Computed values

ZrSnGeSiO8 (P1)
functional: PBEsol
remark: doubtful: the cell and its end members may not have kept one structure
mixing enthalpy with respect to C2 Sn₂GeSiO₈ and C2 Zr₂GeSiO₈: 15.51 meV atom⁻¹